Computed values

Calculations on a P dopant on a Te site in trigonal ordered WSe1.5Te0.5 in P3m1 (1 out of 4) with PBE+D3(BJ) (remark: doubtful: the moment doesn't fit the electron count, so bands are partly filled on this k-mesh) yield a total spin magnetic moment of the cell of 0.685 μ_B and a largest single-site spin moment (m_max) of 0.076 μ_B.